Calculated properties

Nb2W2Mo in No. 8, Zr(Nb) (8-fold site), 25% Zr substitution by DFT (LDA) => mean density of states in a window of roughly ±0.4 eV centred on E_F 0.706 states/eV per atom
LaCoSi in No. 129 by DFT (PBEsol) => mean density of states in a window of roughly ±0.4 eV centred on E_F 0.680 states/eV per atom, spin polarization near the Fermi level 13.66 %, largest local spin magnetic moment μ_spin 0.353 μB
Ba2SrSi6 in No. 2, Rb(Ba), 1 of 8 replaced by DFT (PBE) => mean density of states in a window of roughly ±0.4 eV centred on E_F 0.316 states/eV per atom
rock salt ZrC by PW91 => mean density of states in a window of roughly ±0.4 eV centred on E_F 0.163 states/eV per atom
Mo2GaC MAX phase in No. 194, neutral N(i), 32-atom supercell by DFT (PBE) => mean density of states in a window of roughly ±0.4 eV centred on E_F 0.527 states/eV per atom
TiTaRuCo in No. 99, Ni(Co), 25% Ni substitution by BLYP => mean density of states in a window of roughly ±0.4 eV centred on E_F 0.882 states/eV per atom, spin polarization near the Fermi level 5.34 %, net spin magnetic moment per cell 3.393 μB, largest local spin magnetic moment μ_spin 0.983 μB
Hf2SeTe3 in No. 156, neutral V(Hf) (next to 6 Te), 24-atom supercell by DFT (LDA) => mean density of states in a window of roughly ±0.4 eV centred on E_F 0.494 states/eV per atom
Ta4WC5 in Immm by DFT (PBE) => mean density of states in a window of roughly ±0.4 eV centred on E_F 0.351 states/eV per atom
Nb4AsP3 in No. 5, O(P) (site 2 of 2), 16.7% O substitution by DFT (r2SCAN) => mean density of states in a window of roughly ±0.4 eV centred on E_F 0.330 states/eV per atom
ThIrGa in No. 157, neutral V(Th), 27-atom supercell by DFT (r2SCAN) => mean density of states in a window of roughly ±0.4 eV centred on E_F 0.645 states/eV per atom
B2 LuAu, Zr(Lu), 6.25% Zr substitution by PW91 => mean density of states in a window of roughly ±0.4 eV centred on E_F 0.591 states/eV per atom
TaSnS2 in No. 194, I(S), 1 of 16 replaced by optB88-vdW (remark: doubtful) => mean density of states in a window of roughly ±0.4 eV centred on E_F 0.271 states/eV per atom
W6MoN7 in Cm by DFT (PBE) => mean density of states in a window of roughly ±0.4 eV centred on E_F 0.526 states/eV per atom
Pt3Fe in No. 123, Co(Fe), 1 of 8 replaced by DFT (LDA) => mean density of states in a window of roughly ±0.4 eV centred on E_F 1.079 states/eV per atom, spin polarization near the Fermi level 3.47 %, net spin magnetic moment per cell 1.305 μB, largest local spin magnetic moment μ_spin 3.033 μB
Ti2SeS in No. 44, neutral V(S), 32-atom supercell by GFN1-xTB (tight binding) => mean density of states in a window of roughly ±0.4 eV centred on E_F 2.829 states/eV per atom
Ta2WMoSe8 in No. 25, neutral V(Se) (next to 2 Ta and 1 W), 24-atom supercell by vdW-DF-C09 => mean density of states in a window of roughly ±0.4 eV centred on E_F 0.399 states/eV per atom